Compound & Case & Method & Remark & E(q) − [E(q+1) + E(q−1)]/2 (positive means charge state q is never stable) [eV] \\
\hline
InGaZnO4 in the amorphous phase & O vacancy holding one H (charge 0; as H on metal; the missing O was bonded to 2 Ga and 1 Zn; nearest metals Ga at 1.9 Å, Zn at 2.5 Å, Ga at 2.9 Å, Ga at 3.0 Å and In at 3.6 Å) & HSE06 & not checked against measurements; a learned potential made the glass & 1.14 \\